Computed values

a mean-field microkinetic model on rev-vdW-DF2 (worse than guessing on published processes) run on thermal ALD of CoSi2 on Si-terminated CoSi2(111) from CoCp(CO)2, then SiHCl3, then H2, doses: 10 Pa for 2 s then 100 Pa for 10 s then 100 Pa for 10 s, with 5 s purges (remark: this model missed its lab check; growth from the precursor alone may be false; the model has no sink for the precursor's carbon, so any that stays limits growth; saturation is unsure, as dense layers rebuild the surface; self-limited growth, off the film's composition, with solid C favoured) finished: net Co loading per cycle at T = 200 °C = 0.28 atoms/nm², net Si loading per cycle at T = 200 °C = 0.28 atoms/nm², net Co loading per cycle at T = 300 °C = 2.5 atoms/nm², net Si loading per cycle at T = 300 °C = 2.5 atoms/nm²